DFT results

crystal & case & functional & remark & result \\
\hline
In-Ga-Zn oxide (amorphous, 4:1:1 metal atomic ratio) & In atom (bonded to 6 O; 3.90 Å from the defect) at an O vacancy holding one H (charge +1; as H on metal; the missing O was bonded to 4 In; nearest metals In at 2.1 Å, In at 2.3 Å, In at 2.5 Å, In at 2.6 Å and Ga at 3.3 Å) & HSE06 on r²SCAN geometries & such values missed their lab check, which had only other elements; a learned potential made the glass & C_Q(¹¹⁵In) -172 MHz \\
am-In2O3 & In atom (bonded to 5 O; to 6 O without the defect; 3.90 Å from the defect) at interstitial H (charge -1; as a hydroxyl; nearest metals In at 2.6 Å, In at 2.7 Å, In at 2.7 Å, In at 2.8 Å and In at 2.9 Å) & HSE06 on r²SCAN geometries & such values missed their lab check, which had only other elements; a learned potential made the glass; it may ionize in a larger cell; metals trap two of the electrons, and in HSE06 such forms are almost never as stable as charge +1; includes a lasting rearrangement of the glass & C_Q(¹¹⁵In) 179 MHz \\
amorphous InZnO_x (In/Zn = 1/1) & In atom (neighbours O at 2.08, 2.08, 2.09 and 2.15 Å; nearest metal Zn at 3.27 Å; 1.75 Å from the defect) at an O vacancy (charge +2; the missing O was bonded to 4 In; nearest metals In at 1.7 Å, In at 2.5 Å, In at 2.7 Å, In at 2.7 Å and Zn at 3.5 Å) & LAK on r²SCAN geometries & such values missed their lab check, which had only other elements; a learned potential made the glass; the structure isn't a minimum in HSE06 & C_Q(¹¹⁵In) 201 MHz; quadrupole asymmetry parameter η 0.57 \\
amorphous In-Ga-Zn oxide (In:Ga:Zn = 3:1:1) & In atom (neighbours O at 2.02, 2.05, 2.07 and 2.16 Å; nearest metal Zn at 2.84 Å; 2.59 Å from the defect) at an O vacancy (charge +2; the missing O was bonded to 3 In and 1 Zn; nearest metals In at 2.5 Å, In at 2.6 Å, Zn at 2.7 Å, In at 2.9 Å and In at 3.4 Å) & LAK on r²SCAN geometries & such values missed their lab check, which had only other elements; a learned potential made the glass; the sign means little, as η is near 1 & C_Q(¹¹⁵In) -244 MHz; quadrupole asymmetry parameter η 0.92 \\
amorphous InZnO_x (In/Zn = 2/1) & In atom (bonded to 5 O; to 6 O without the defect; 3.64 Å from the defect) at an O vacancy (charge 0; the missing O was bonded to 1 In and 2 Zn; nearest metals Zn at 1.7 Å, In at 1.8 Å, Zn at 2.4 Å, In at 3.5 Å and In at 3.5 Å) & LAK on r²SCAN geometries & such values missed their lab check, which had only other elements; a learned potential made the glass; includes a lasting rearrangement of the glass & C_Q(¹¹⁵In) -143 MHz \\
amorphous In-Ga oxide (In:Ga = 1:2) & In atom (bonded to 6 O; 3.39 Å from the defect) at an O vacancy holding one H (charge +1; as H on metal; the missing O was bonded to 1 In and 2 Ga; nearest metals Ga at 1.7 Å, In at 2.0 Å, Ga at 2.6 Å, Ga at 3.3 Å and In at 3.4 Å) & DFT (r2SCAN) & such values missed their lab check, which had only other elements; a learned potential made the glass & C_Q(¹¹⁵In) 232 MHz; quadrupole asymmetry parameter η 0.37 \\
In-Ga-Zn oxide (amorphous, 3:2:1 metal atomic ratio) & In atom (bonded to 6 O; 3.61 Å from the defect) at an O vacancy (charge +2; the missing O was bonded to 1 In, 1 Ga and 2 Zn; nearest metals Ga at 2.3 Å, Zn at 2.3 Å, Zn at 2.5 Å, In at 2.6 Å and Zn at 3.1 Å) & HSE06 on r²SCAN geometries & such values missed their lab check, which had only other elements; a learned potential made the glass & C_Q(¹¹⁵In) -205 MHz \\
amorphous InGaO_x (In/Ga = 1/1) & In atom (bonded to 5 O; 3.98 Å from the defect) at an O vacancy with one H 3.7 Å away (charge -1; as H on metal; the missing O was bonded to 1 In and 2 Ga; the metals nearest to the vacant site are In at 1.5 Å, In at 2.0 Å, In at 2.4 Å, In at 3.3 Å and Ga at 3.3 Å) & DFT (r2SCAN) & such values missed their lab check, which had only other elements; a learned potential made the glass; it may ionize in a larger cell; metals trap two of the electrons, and in HSE06 such forms are almost never as stable as charge +1 & C_Q(¹¹⁵In) -203 MHz; quadrupole asymmetry parameter η 0.85 \\
amorphous InZnO_x (In/Zn = 1/3) & In atom (bonded to 5 O; to 6 O without the defect; 2.76 Å from the defect) at an O vacancy holding one H (charge -1; as H on metal; the missing O was bonded to 3 In and 1 Zn; nearest metals Zn at 1.8 Å, In at 1.9 Å, Zn at 2.0 Å, In at 2.8 Å and In at 3.7 Å) & HSE06 on r²SCAN geometries & such values missed their lab check, which had only other elements; a learned potential made the glass; it may ionize in a larger cell; metals trap two of the electrons, and in HSE06 such forms are almost never as stable as charge +1; includes a lasting rearrangement of the glass & C_Q(¹¹⁵In) -266 MHz \\
amorphous InZnO_x (In/Zn = 1/2) & In atom (bonded to 6 O; 2.59 Å from the defect) at an O vacancy holding two H (charge +2; as one H on metal and a hydroxyl; the missing O was bonded to 2 In and 2 Zn; nearest metals Zn at 1.9 Å, In at 2.4 Å, Zn at 2.7 Å, In at 2.7 Å and Zn at 3.1 Å) & LAK on r²SCAN geometries & such values missed their lab check, which had only other elements; a learned potential made the glass & C_Q(¹¹⁵In) -84 MHz \\
amorphous In-Ga-Zn oxide (In:Ga:Zn = 10:1:1) & In atom (bonded to 6 O at 2.07 to 2.48 Å), defect-free, quenched sample 7 & HSE06 on r²SCAN geometries & such values missed their lab check, which had only other elements; a learned potential made the glass & C_Q(¹¹⁵In) -330 MHz \\
In-Ga-Zn oxide (amorphous, 2:1:2 metal atomic ratio) & In atom (bonded to 5 O; 3.71 Å from the defect) at an O vacancy (charge +2; the missing O was bonded to 3 In; nearest metals In at 2.3 Å, In at 2.4 Å, In at 2.5 Å, Zn at 3.2 Å and In at 3.4 Å) & DFT (r2SCAN) & such values missed their lab check, which had only other elements; a learned potential made the glass; includes a lasting rearrangement of the glass & C_Q(¹¹⁵In) -153 MHz; quadrupole asymmetry parameter η 0.81 \\
amorphous In-Ga oxide (In:Ga = 2:1) & In atom (bonded to 7 O; to 6 O without the defect; 2.71 Å from the defect) at an O vacancy holding two H (charge +2; as one H on metal and a hydroxyl; the missing O was bonded to 2 In and 2 Ga; nearest metals Ga at 1.9 Å, In at 2.2 Å, In at 2.3 Å, Ga at 3.3 Å and Ga at 3.5 Å) & HSE06 on r²SCAN geometries & such values missed their lab check, which had only other elements; a learned potential made the glass & C_Q(¹¹⁵In) 168 MHz \\
In-Ga-Zn oxide (amorphous, 2:1:3 metal atomic ratio) & In atom (neighbours O at 2.07, 2.12, 2.12 and 2.19 Å; H at 1.77 Å; nearest metal Zn at 2.86 Å; 1.77 Å from the defect) at interstitial H (charge -1; as H on metal; nearest metals In at 1.8 Å, Zn at 2.4 Å, Zn at 2.5 Å, In at 2.8 Å and Zn at 3.0 Å) & LAK on r²SCAN geometries & such values missed their lab check, which had only other elements; a learned potential made the glass; usually not the lowest form at this charge & C_Q(¹¹⁵In) -370 MHz; quadrupole asymmetry parameter η 0.67 \\
amorphous InGaO_x (In/Ga = 1/5) & In atom (bonded to 6 O; 2.56 Å from the defect) at interstitial H (charge +1; as a hydroxyl; nearest metals Ga at 2.2 Å, Ga at 2.5 Å, In at 2.6 Å, Ga at 2.8 Å and Ga at 3.0 Å) & HSE06 on r²SCAN geometries & such values missed their lab check, which had only other elements; a learned potential made the glass & C_Q(¹¹⁵In) 70 MHz \\
amorphous InGaZnO4 generated with a cooling rate of 270 K/ps & In atom (with a share of the trapped electrons; neighbours O at 2.10, 2.13, 2.26 and 2.47 Å; nearest metal In at 2.75 Å; 2.95 Å from the defect) at interstitial H (charge -1; as a hydroxyl; nearest metals Zn at 2.3 Å, Zn at 2.4 Å, In at 3.0 Å, Ga at 3.0 Å and In at 3.0 Å) & DFT (r2SCAN) & such values missed their lab check, which had only other elements; a learned potential made the glass; metals trap two of the electrons, and in HSE06 such forms are almost never as stable as charge +1 & C_Q(¹¹⁵In) -352 MHz; quadrupole asymmetry parameter η 0.65 \\
amorphous InZnO_x (In/Zn = 5/1) & In atom (bonded to 6 O at 2.08 to 2.55 Å), defect-free, quenched sample 4 & HSE06 on r²SCAN geometries & such values missed their lab check, which had only other elements; a learned potential made the glass & C_Q(¹¹⁵In) -212 MHz \\
amorphous InGaO_x (In/Ga = 3/1) & In atom (bonded to 6 O; to 7 O without the defect; 2.64 Å from the defect) at interstitial H (charge -1; as a hydroxyl; nearest metals In at 2.5 Å, In at 2.6 Å, In at 2.8 Å, In at 3.0 Å and In at 3.3 Å) & LAK on r²SCAN geometries & such values missed their lab check, which had only other elements; a learned potential made the glass; it may ionize in a larger cell; metals trap two of the electrons, and in HSE06 such forms are almost never as stable as charge +1 & C_Q(¹¹⁵In) 80 MHz \\
In-Ga-Zn oxide (amorphous, 5:1:6 metal atomic ratio) & In atom (bonded to 5 O; 2.16 Å from the defect) at an O vacancy with one H 2.5 Å away (charge -1; as H on metal; the missing O was bonded to 3 In; the metals nearest to the vacant site are In at 1.9 Å, In at 2.2 Å, In at 2.4 Å, In at 2.5 Å and Ga at 3.6 Å) & LAK on r²SCAN geometries & such values missed their lab check, which had only other elements; a learned potential made the glass; it may ionize in a larger cell; metals trap two of the electrons, and in HSE06 such forms are almost never as stable as charge +1; includes a lasting rearrangement of the glass & C_Q(¹¹⁵In) -202 MHz \\
In-Ga-Zn oxide (amorphous, 2:3:1 metal atomic ratio) & In atom (bonded to 5 O; 3.94 Å from the defect) at an O vacancy (charge +2; the missing O was bonded to 2 In, 1 Ga and 1 Zn; nearest metals In at 2.3 Å, Zn at 2.3 Å, In at 2.9 Å, Ga at 2.9 Å and Ga at 3.4 Å) & HSE06 on r²SCAN geometries & such values missed their lab check, which had only other elements; a learned potential made the glass & C_Q(¹¹⁵In) -232 MHz \\
In-Ga-Zn oxide (amorphous, 1:4:1 metal atomic ratio) & In atom (bonded to 5 O; 3.93 Å from the defect) at an O vacancy (charge 0; the missing O was bonded to 3 Ga; nearest metals Ga at 1.5 Å, Ga at 1.7 Å, Ga at 2.5 Å, Ga at 3.3 Å and Ga at 3.5 Å) & LAK on r²SCAN geometries & such values missed their lab check, which had only other elements; a learned potential made the glass & C_Q(¹¹⁵In) 113 MHz \\
In-Ga-Zn oxide (amorphous, 5:1:3 metal atomic ratio) & In atom (bonded to 6 O at 2.10 to 2.40 Å), defect-free, quenched sample 5 & HSE06 on r²SCAN geometries & such values missed their lab check, which had only other elements; a learned potential made the glass & C_Q(¹¹⁵In) -90 MHz \\